compound	symmetry	system	method	result
AlC2NSi2	Cmc21	-	r²SCAN+rVV10	net magnetization 0.00 μ_B/atom
L12 Pt3In	Pm-3m	(111) surface	DFT-r2SCAN	work function φ 4.90 eV